We ran RPBE//r²SCAN+rVV10 on the reaction O-MoOCl3* + NH3 → O-MoOCl2(NH2)* + HCl (co-reactant's ligand exchange; following O-H* + MoOCl4 → O-MoOCl3* + HCl; the grafted Mo is bonded to one O of the surface) on α-cristobalite SiO2(101) with 4.9 single silanols per nm² (1.63 nm² cell) (remark: not checked against measurements) and found that its adsorption energy before reaction (negative if bound) is -0.70 eV, its reaction energy (from the separated reactants to the separated products) is 0.48 eV and its reaction energy (from the separated reactants to the separated products, at the best site found) is 0.35 eV.
When an inhibitor layer of butyl(dimethylamino)dimethylsilane (bound by SiMe2(nBu)(NMe2) → SiC8H20N* + ½ H2) on Ru(0001) (clean surface) (in-plane cell area 1.57 nm²) is calculated with rev-vdW-DF2//r²SCAN+rVV10 (remark: r2SCAN+rVV10 missed its lab check on layers' densities and losses), the reaction energy per added molecule (from 0 to 0.6 per nm²) is -1.59 eV, the reaction energy per added molecule (from 0.6 to 1.3 per nm²) is -1.20 eV, the reaction energy per added molecule (from 1.3 to 1.9 per nm²) is -0.89 eV and the reaction energy per added molecule (from 1.9 to 2.5 per nm²) is 0.28 eV.
When an In atom (neighbours O at 2.06, 2.07, 2.09, 2.19 and 2.23 Å; nearest metal Zn at 3.00 Å) in a-InGaZnO4 obtained at a quenching rate of 3 K ps⁻¹ (melt-quench model no. 2, without defects) is calculated with LAK ΔSCF on r²SCAN geometries (remark: not checked against measurements; a learned potential made the glass), the core-level In 3d binding-energy shift (relative to its element's mean in the defect-free film) is -0.07 eV.
We ran rev-vdW-DF2//r²SCAN+rVV10 on the reaction EtI → I* + C2H5* (EtI = iodoethane) on a-HfO2 slab with 6.7 surface OH per nm² (in-plane cell area 1.19 nm²) (remark: r2SCAN+rVV10 missed its lab check on barriers; one patch of a glass that a learned potential made) and found that its activation barrier (from the adsorbed state) is 1.10 eV and its transition-state energy (relative to the separated reactants) is 0.39 eV.
We ran r²SCAN+rVV10//rev-vdW-DF2 on the Langmuir–Hinshelwood step Zn(C2H5)* + MoO2F2* → Zn(C2H5)F* + MoO2F* on Mo(110) (remark: the same calculation in rev-vdW-DF2 missed its lab check; only an estimate, as no saddle converged) and found that its activation barrier from the separately adsorbed reactants is 0.37 eV.
When ion-pair production in the gas phase (e + CuCl(C2H4) → Cu(C2H4)⁺ + Cl⁻ + e) is calculated with B2GP-PLYP-D3(BJ)//ωB97X-D3(BJ) (remark: not checked against measurements), the thermochemical threshold energy at 0 K is 7.55 eV.
When a free-standing (101)-oriented anatase TiO2 film (I41/amd, 4 cation layers thick) (bare slab, in-plane cell relaxed, areas from the unrelaxed cell) is calculated with LDA on r²SCAN+rVV10 geometries (remark: not checked against measurements; these methods wrongly put other TiO2 phases below rutile), the energy relative to the bulk rutile (P42/mnm) phase is 190.2 meV per cation and the energy of the crystal that it was cut from relative to the bulk rutile (P42/mnm) phase is -35.8 meV per cation.
We ran r²SCAN + T-matrix and Boltzmann transport on N incorporated on the O sublattice in α-BeO (charge 0, 1 unpaired e⁻, defect conc. 1E20/cm³, temp. 300 K, BTE-RTA) (remark: this method missed its lab check; leaves out scattering by the defect's spin or reorientation) and found that its phonon frequency (below which 50% of the heat is carried) is 11 THz and its phonon mean free path (below which 50% of the heat is carried) is 58 nm.
We ran r²SCAN on r²SCAN+rVV10 geometries on a Hf atom (bonded to 4 Cl, and to 3 O of the surface) of intact adsorbed HfCl4 on OH/H2O-terminated AlN(0001) (3:1, one adsorbate on each top Al atom) (θ = 1.00 nm⁻²) (remark: the slab has an unscreened polarization field; the surface is metastable, as it has a lower form; at best metastable, as a reacted form is lower; a bond of the surface opens) and found that its Bader charge of Hf (ground state) is 2.54 e, its Bader charge of Hf (with the core hole, counting its charge) is 2.57 e and its adsorbate's gain of Bader electrons with the core hole (which overstates the charge transfer) is 0.32.
We ran HSE06 on HfO2 with vanadium on 12.5% of its cation sites and charge-compensating vacancies on 3.12% of its cation sites, in the polar orthorhombic Pca2_1 phase (fully relaxed, one Hf27V4O64 special quasirandom structure (SQS), single-domain, x_1 along the long axis and x_3 along P, with P referenced to fluorite) (remark: not checked against measurements) and found that its elastic constant C11 is 144 GPa, its elastic constant C22 is 301 GPa, its elastic constant C33 is 290 GPa, its elastic constant C23 is 82 GPa, its elastic constant C13 is 7 GPa and its elastic constant C12 is 49 GPa.